| Crystal | Space group | Case | Theory | Remark | Result |
|---|---|---|---|---|---|
| an extra Ir atom in amorphous silicon oxycarbide with 9% C and no H | - | charge +2, Fermi level at mid-gap, mean over cells' lowest sites | HSE06 on r2SCAN geometries | not checked against measurements; the glass is a bond-switching model | solution energy relative to a free Ir atom -0.83 eV |
| TiTaN2 | I41/amd | interstitial Nb, an ordered alloy | PBEsol on r2SCAN geometries | not checked against measurements; it pushes an atom of Ti off its site | E_sol(Nb) vs. bulk Nb 8.60 eV |
| SiOₓ glass (x = 1.75, simulated as Si40O70) | - | one HF molecule, lowest-energy solute site in one amorphous cell, centred 2.53 Å from the nearest atom of the solute-free host, minimum solute–host separation r(H–O) = 1.64 Å | r2SCAN+rVV10 | not checked against measurements; the glass is a bond-switching model | gas insertion energy E_ins (w.r.t. the free gas, negative for binding) -0.58 eV; zero-point vibrational energy (ZPVE) correction to the solution energy 0.08 eV |
| Ti5Si3 | No. 193 | interstitial Ir | DFT (r2SCAN) | not checked against measurements | E_sol(Ir) vs. bulk Ir 0.49 eV |
| Ni2Si | No. 62 | Pd incorporated on the Si sublattice, Δμi ≤ 0 and vacancy E_f ≥ 0 as the only bounds on the rich limits, no limits from other compounds | DFT (r2SCAN) | not checked against measurements | defect formation energy of dissolved Pd, Ni-rich chemical potentials, bulk Pd reference 0.36 eV; defect formation energy of dissolved Pd, Si-rich chemical potentials, bulk Pd reference 1.94 eV |
| TiB2 | No. 191 | Sc incorporated on the Ti sublattice | PBEsol on r2SCAN geometries | not checked against measurements; may not be converged with the cell's size | dissolution energy of Sc with elemental bulk Sc and Ti as reference states 0.65 eV |
| WSi2 | No. 139 | Ca incorporated on the Si sublattice | PBEsol on r2SCAN geometries | not checked against measurements; may not be converged with the cell's size | dissolution energy of Ca with elemental bulk Ca and Si as reference states 3.85 eV |
| interstitially incorporated W in amorphous Zr2Al2O7 | - | q = +5, midgap Fermi level, mean over the most stable site in each supercell | DD-PBE0 on r2SCAN geometries | not checked against measurements; a learned potential made the glass | solution energy relative to a free W atom -7.11 eV |
| RhAl | No. 221 | Zr incorporated on the Al sublattice, Δμi ≤ 0 and vacancy E_f ≥ 0 as the only bounds on the rich limits, no limits from other compounds | optB86b-vdW on r2SCAN geometries | not checked against measurements | defect formation energy of dissolved Zr, Rh-rich chemical potentials, bulk Zr reference -1.11 eV; defect formation energy of dissolved Zr, Al-rich chemical potentials, bulk Zr reference 0.62 eV |
| interstitially incorporated Na in amorphous Cu50Zr50 | - | relaxed from the largest voids, site-averaged | DFT (r2SCAN) | not checked against measurements; a learned potential made the glass | solution energy with bulk sodium as the reference state 1.90 eV; solution energy at the saddle point of the lowest-barrier hop, relative to bulk Na 3.01 eV |
| added nickel atom in amorphous SiOₓ at x = 1.75 | - | q = +2, midgap Fermi level, mean over the most stable site in each supercell | PBEsol on r2SCAN geometries | not checked against measurements; the glass is a bond-switching model | solution energy with bulk nickel as the reference state 6.11 eV; solution energy relative to a free Ni atom 0.65 eV |
| interstitially incorporated Na in amorphous Sc2O3 | - | q = +1, midgap Fermi level, mean over the most stable site in each supercell | DD-PBE0 on r2SCAN geometries | not checked against measurements; a learned potential made the glass | solution energy relative to a free Na atom -2.04 eV |
| Ni3Si | No. 221 | Zn incorporated on the Si sublattice, Δμi ≤ 0 and vacancy E_f ≥ 0 as the only bounds on the rich limits, no limits from other compounds | optB86b-vdW on r2SCAN geometries | not checked against measurements | defect formation energy of dissolved Zn, Ni-rich chemical potentials, bulk Zn reference -0.52 eV; defect formation energy of dissolved Zn, Si-rich chemical potentials, bulk Zn reference 1.29 eV |
| SnO2 (amorphous) | - | one He atom, lowest-energy solute site in one amorphous cell, centred 2.41 Å from the nearest atom of the solute-free host, minimum solute–host separation r(He–O) = 2.47 Å | rev-vdW-DF2 on r2SCAN+rVV10 geometries | not checked against measurements; a learned potential made the glass | gas insertion energy E_ins (w.r.t. the free gas, negative for binding) 0.15 eV |
| one additional Mo atom in a low-density amorphous SiO2 network | - | q = +2, midgap Fermi level, mean over the most stable site in each supercell | DD-PBE0 on r2SCAN geometries | not checked against measurements; the glass is a bond-switching model | solution energy relative to a free Mo atom -1.81 eV |
| Zr | P63/mmc | interstitial Cr | DFT (r2SCAN) | not checked against measurements | E_sol(Cr) vs. bulk Cr 2.36 eV |
| an extra Ti atom in amorphous SiOₓ with x = 1.5 | - | charge +2, Fermi level at mid-gap, mean over cells' lowest sites | DD-PBE0 on r2SCAN geometries | not checked against measurements; the glass is a bond-switching model; the glass settled further in some cells | solution energy relative to a free Ti atom -1.96 eV |
| NiSi2 | No. 225 | Pt incorporated on the Ni sublattice | DFT (r2SCAN) | not checked against measurements | dissolution energy of Pt with elemental bulk Pt and Ni as reference states 0.06 eV |
| amorphous Al2O3 | - | one triplet O2 molecule, at one cell's lowest site, centred 1.65 Å from the nearest atom of the undisturbed glass, closest contact O to Al 2.55 Å | r2SCAN+rVV10 | not checked against measurements; a learned potential made the glass; bonds of the glass change; the search can miss sites where the gas takes an electron or reacts | gas insertion energy E_ins (w.r.t. the free gas, negative for binding) 0.39 eV; zero-point vibrational energy (ZPVE) correction to the solution energy 0.05 eV |
| NbN | No. 187 | K incorporated on the Nb sublattice | RPBE on r2SCAN geometries | not checked against measurements; a structure wasn't relaxed in its final electronic state | dissolution energy of K with elemental bulk K and Nb as reference states 6.67 eV |
| TaN | No. 189 | Li incorporated on the Ta sublattice, most stable of the symmetry-inequivalent sites | optB86b-vdW on r2SCAN geometries | not checked against measurements; may not be converged with the cell's size | dissolution energy of Li with elemental bulk Li and Ta as reference states 0.66 eV |
| ScAl | No. 221 | Sb incorporated on the Al sublattice | PBEsol on r2SCAN geometries | not checked against measurements | dissolution energy of Sb with elemental bulk Sb and Al as reference states 0.13 eV |
| interstitially incorporated W in amorphous Ru46W28N26 | - | relaxed from the largest voids, site-averaged | PBEsol on r2SCAN geometries | not checked against measurements; a learned potential made the glass | solution energy with bulk tungsten as the reference state 0.14 eV |
| TaC | No. 225 | Ir incorporated on the Ta sublattice, Δμi ≤ 0 and vacancy E_f ≥ 0 as the only bounds on the rich limits, no limits from other compounds | DFT (r2SCAN) | not checked against measurements | defect formation energy of dissolved Ir, Ta-rich chemical potentials, bulk Ir reference 3.49 eV; defect formation energy of dissolved Ir, C-rich chemical potentials, bulk Ir reference 2.86 eV |
| As2Se3 (amorphous) | - | one triplet O2 molecule, lowest-energy solute site in one amorphous cell, centred 2.81 Å from the nearest atom of the solute-free host, minimum solute–host separation r(O–Se) = 3.37 Å | rev-vdW-DF2 on r2SCAN+rVV10 geometries | not checked against measurements; a learned potential made the glass; the search can miss sites where the gas takes an electron or reacts | gas insertion energy E_ins (w.r.t. the free gas, negative for binding) -0.18 eV |
| RhSi | No. 62 | interstitial Pt | RPBE on r2SCAN geometries | not checked against measurements; it pushes an atom of Rh off its site | E_sol(Pt) vs. bulk Pt 2.47 eV |
| TiAl3 | No. 139 | Os incorporated on the Ti sublattice | PBEsol on r2SCAN geometries | not checked against measurements | dissolution energy of Os with elemental bulk Os and Ti as reference states 0.67 eV |
| TiC | No. 225 | Na incorporated on the Ti sublattice | PBEsol on r2SCAN geometries | not checked against measurements | dissolution energy of Na with elemental bulk Na and Ti as reference states 8.06 eV |
| an extra Zn atom in amorphous W50Si20N30 | - | relaxed from the largest voids, mean over sites | DFT (r2SCAN) | not checked against measurements; a learned potential made the glass; the glass settled further at some sites | solution energy with bulk zinc as the reference state 0.72 eV |
| Ti2CN | No. 141 | Sb incorporated on the C sublattice, alloy with ordered site occupancies | DFT (r2SCAN) | not checked against measurements | defect formation energy of dissolved Sb, carbon chemical potential from diamond, Sb from its bulk 8.72 eV |
| ZrB2 | No. 191 | Bi incorporated on the Zr sublattice | DFT (r2SCAN) | not checked against measurements; may not be converged with the cell's size | dissolution energy of Bi with elemental bulk Bi and Zr as reference states 8.52 eV |
| interstitially incorporated W in amorphous Ru50Ti50 | - | relaxed from the largest voids, site-averaged | RPBE on r2SCAN geometries | not checked against measurements; a learned potential made the glass | solution energy with bulk tungsten as the reference state 0.92 eV; solution energy at the saddle point of the lowest-barrier hop, relative to bulk W 1.94 eV |